r²SCAN with HSE06 band edges gives the point defect V_Sr in SrCa4O5 [C2/m, monoclinic] (in the growth that favours it most) a formation energy with Fermi level at valence band top (charge +2) of 3.48 eV, a formation energy with Fermi level at valence band top (charge +1) of 3.62 eV, a formation energy with Fermi level at valence band top (charge -1) of 4.13 eV and a formation energy with Fermi level at valence band top (charge -2) of 5.45 eV.